First-principles data

At the DFT-r2SCAN level, KTlS3 [Cmc21] (+2.25% shear strain between [001] and [010]) shows a total energy per atom referenced to zero strain of 0.362 meV/atom and a shear component of the stress tensor of 0.192 GPa.
According to DFT-r2SCAN, Cd3ZnSeTe3 [R3m] (-0.75% biaxial strain in the (10-10) plane) has a total energy per atom referenced to zero strain of 0.800 meV/atom and an average in-plane normal stress (+ tensile, − compressive) of -0.537 GPa.
At the N12 level, ordered Mg0.2Hg0.8S0.2Te0.8 [Imm2] (-3% uniaxial strain along [001]) shows a total energy per atom referenced to zero strain of 1.976 meV/atom and a longitudinal stress in uniaxial tension (+) or compression (−) of -0.600 GPa.
At the r2SCAN+SOC level, Ba2Au2Sn [Immm] (+3% biaxial strain in the (100) plane) (remark: doubtful) shows a total energy per atom referenced to zero strain of 10.39 meV/atom.
According to SevenNet-l3i5 (machine-learned potential), CsAcF4 [P4/mmm] (+1% uniaxial strain along [001]) has a total energy per atom referenced to zero strain of 0.394 meV/atom and a longitudinal stress in uniaxial tension (+) or compression (−) of 0.583 GPa.
At the MACE-MPA-0 (machine-learned potential) level, Al2ZrO5 [Cmcm] (+0.5% biaxial strain in the (001) plane) shows a total energy per atom referenced to zero strain of 0.496 meV/atom and an average in-plane normal stress (+ tensile, − compressive) of 1.367 GPa.
According to Stillinger-Weber (force field), ordered Hg0.4Zn0.6Se0.8Te0.2 [R3m] (+1% biaxial strain in the (0001) plane) has a total energy per atom referenced to zero strain of 1.850 meV/atom and an average in-plane normal stress (+ tensile, − compressive) of 1.131 GPa.
At the PET-OMat-S (machine-learned potential) level, SrLaAuSTe2 [Cmcm] (+0.8% biaxial strain in the (001) plane) shows a total energy per atom referenced to zero strain of 0.944 meV/atom and an average in-plane normal stress (+ tensile, − compressive) of 0.631 GPa.
At the DFT-PBEsol level, PbSnSSe [R-3m] (-2% biaxial strain in the (0001) plane) shows a total energy per atom referenced to zero strain of 5.265 meV/atom and an average in-plane normal stress (+ tensile, − compressive) of -1.645 GPa.
According to r2SCAN-L, RbYS2 [P63/mmc] (+2.25% biaxial strain in the (10-10) plane, other dimensions held) has a total energy per atom referenced to zero strain of 8.218 meV/atom and an average in-plane normal stress (+ tensile, − compressive) of 2.270 GPa.
According to r2SCAN+D3(BJ)-ATM, Cu2GeS2Se [Imm2] (-0.5% biaxial strain in the (001) plane) has a total energy per atom referenced to zero strain of 0.284 meV/atom and an average in-plane normal stress (+ tensile, − compressive) of -0.482 GPa.
According to SevenNet-0 (machine-learned potential), MnRuNiAl [F-43m] (+2.25% uniaxial strain along [001]) has a total energy per atom referenced to zero strain of 1.287 meV/atom and a longitudinal stress in uniaxial tension (+) or compression (−) of 1.500 GPa.